| crystal | case | theory | length of the shortest oxygen–magnesium bond [Å] | longest O-Mg bond distance [Å] | surface–adsorbate O–Zr bond length [Å] |
|---|---|---|---|---|---|
| bare MgO(100) | surface O atom (bonded to 4 Mg, and to Zr of the adsorbate; 0.4 Å above the adsorbate-free surface's top heavy atom) beside intact adsorbed Zr(NEtMe)4, coverage 0.71 per nm² | r2SCAN+rVV10 | 2.15 | 2.23 | 2.28 |